First-principles data

compound & system & functional & remark & result \\
\hline
gaseous CCl3Br & name: bromotrichloromethane & B2GP-PLYP-D3(BJ)//ωB97X-D3(BJ) & - & ionisation energy (vertical) 10.86 eV \\
gaseous SnHCl & name: chlorohydridotin & ωB97M-V//ωB97X-D3(BJ) & not checked against measurements & ionisation energy (vertical) 9.32 eV; adiabatic ionization energy (AIE) including structural rearrangement of the cation 8.48 eV; electron affinity at the fixed neutral geometry 1.25 eV; adiabatic electron affinity (AEA) 1.40 eV; anion vertical detachment energy 1.48 eV \\
gaseous PbF2 & name: lead difluoride & CCSD(T)//ωB97X-D3(BJ) & not checked against measurements & ionisation energy (vertical) 11.83 eV; ionization energy (adiabatic) 11.59 eV; electron affinity at the fixed neutral geometry 1.09 eV; adiabatic electron affinity (AEA) 1.24 eV; anion vertical detachment energy 1.41 eV \\
gaseous SnCl2Br2 & name: dibromodichlorotin & ωB97M-V//ωB97X-D3(BJ) & not checked against measurements & ionisation energy (vertical) 11.18 eV; ionization energy (adiabatic) 10.51 eV; electron affinity at the fixed neutral geometry 1.42 eV; adiabatic electron affinity (AEA) 2.56 eV; anion vertical detachment energy 3.63 eV \\
gaseous WHF & name: fluorohydridotungsten & CCSD(T)//ωB97X-D3(BJ) & not checked against measurements & ionisation energy (vertical) 8.47 eV; ionization energy (adiabatic) 8.30 eV; electron affinity at the fixed neutral geometry 1.15 eV \\
gaseous Rh(C5Me5)(CO)2 & name: dicarbonyl(pentamethylcyclopentadienyl)rhodium & PBE0-D3(BJ)//ωB97X-D3(BJ) & not checked against measurements & ionisation energy (vertical) 6.74 eV; ionization energy (adiabatic) 6.56 eV; adiabatic electron affinity (AEA) 0.38 eV; anion vertical detachment energy 1.11 eV \\
gaseous NbFCl2 & name: dichlorofluoroniobium & r2SCAN-D4//ωB97X-D3(BJ) & not checked against measurements & ionisation energy (vertical) 8.23 eV; ionization energy (adiabatic) 8.04 eV; electron affinity at the fixed neutral geometry 1.27 eV; adiabatic electron affinity (AEA) 1.65 eV; anion vertical detachment energy 2.07 eV \\
gaseous IBr & name: iodine monobromide & B2GP-PLYP-D3(BJ)//ωB97X-D3(BJ) & not checked against measurements & ionisation energy (vertical) 9.63 eV; ionization energy (adiabatic) 9.62 eV; adiabatic electron affinity (AEA) 2.58 eV \\
gaseous CuCl(CO) & name: carbonylchlorocopper & r2SCAN-D4//ωB97X-D3(BJ) & not checked against measurements & ionisation energy (vertical) 10.10 eV; ionization energy (adiabatic) 10.06 eV; electron affinity at the fixed neutral geometry 0.53 eV; adiabatic electron affinity (AEA) 0.77 eV; anion vertical detachment energy 1.20 eV \\
gaseous Rh(acac)(CO) & name: (acetylacetonato)(carbonyl)rhodium & PBE0-D3(BJ)//ωB97X-D3(BJ) & not checked against measurements & ionisation energy (vertical) 7.58 eV; ionization energy (adiabatic) 7.45 eV; electron affinity at the fixed neutral geometry 1.06 eV; adiabatic electron affinity (AEA) 1.50 eV; anion vertical detachment energy 2.12 eV \\
gaseous Y(OMe)2 & name: dimethoxoyttrium & B2GP-PLYP-D3(BJ)//ωB97X-D3(BJ) & not checked against measurements & ionisation energy (vertical) 5.53 eV; ionization energy (adiabatic) 5.47 eV; electron affinity at the fixed neutral geometry 0.69 eV; adiabatic electron affinity (AEA) 0.75 eV; anion vertical detachment energy 0.76 eV \\
gaseous Mo(NtBu)H2 & name: (tert-butylimido)dihydridomolybdenum & CCSD(T)//ωB97X-D3(BJ) & not checked against measurements & ionisation energy (vertical) 8.29 eV; ionization energy (adiabatic) 6.71 eV; electron affinity at the fixed neutral geometry 0.80 eV; adiabatic electron affinity (AEA) 1.03 eV; anion vertical detachment energy 1.65 eV \\
gaseous LiF & name: lithium fluoride & PBE0-D3(BJ)//ωB97X-D3(BJ) & not checked against measurements & ionisation energy (vertical) 11.45 eV; ionization energy (adiabatic) 10.90 eV; electron affinity at the fixed neutral geometry 0.44 eV; anion vertical detachment energy 0.49 eV \\
gaseous MoMe & name: methylmolybdenum & B2GP-PLYP-D3(BJ)//ωB97X-D3(BJ) & not checked against measurements & ionisation energy (vertical) 7.28 eV; ionization energy (adiabatic) 7.25 eV \\
gaseous XeF2 & name: xenon difluoride & ωB97M-V//ωB97X-D3(BJ) & not checked against measurements & ionisation energy (vertical) 12.44 eV; ionization energy (adiabatic) 12.29 eV; electron affinity at the fixed neutral geometry 0.65 eV; adiabatic electron affinity (AEA) 2.64 eV \\
gaseous In(CH2tBu)Cl2 & name: dichloro(neopentyl)indium & ωB97M-V//ωB97X-D3(BJ) & not checked against measurements & ionisation energy (vertical) 10.06 eV; electron affinity at the fixed neutral geometry 0.08 eV; adiabatic electron affinity (AEA) 1.59 eV; anion vertical detachment energy 2.59 eV \\